Simulation summary

one F atom replacing one O atom in a-InGaZnO4 at a reduced density of 4.75 g/cm³, averaged across sites, EF at the CBM, relative to half the F2 and half the O2 energies by DD-PBE0 (remark: a learned potential made the glass; not checked against measurements) -> energy of formation for charge state +1 -0.01 eV
COOH adsorbed on ethylbenzene-precovered Mo(110) (1.7 PhEt/nm²), 1.75 nm² cell, PhEt: ethylbenzene by optB88-vdW//rev-vdW-DF2 (remark: the same calculation in rev-vdW-DF2 missed its lab check on clean surfaces; the search may have missed a lower arrangement of the layer) -> formation energy referenced to gas-phase H2O, CH4 and H2 0.32 eV